Simulation summary

Q: What does DFT (r2SCAN) give for Rh solute at the CSL-matched Cu(111)‖Ru(0001) interface (one solute atom per 0.72 nm², matched at 13:12 surface cells, rotated by 16.1°, Ru strained by -2.7% and -2.7%) (remark: this method missed its lab check; an idealized interface, with no sites tried inside the Ru; the conductor would break within itself first)?
A: The Rice-Wang ΔW_sep per solute, solute retained on the cleaved Cu surface (< 0 embrittling) is 0.14 eV and the change in ideal work of separation per area, solute remaining on the Cu surface is 0.03 J/m2.

Task: estimate the DFT (r2SCAN) result for C at the bcc W Σ3(110) twist grain boundary (one solute atom per 0.85 nm²) (remark: only its sign was checked against measurements).
Answer: Rice-Wang strengthening energy per solute atom (positive = strengthening, negative = embrittling), solute in its most stable site on either fracture surface -0.79 eV and work of separation with solute minus that without, per area (solute at the most stable site of either fracture surface) -0.15 J/m2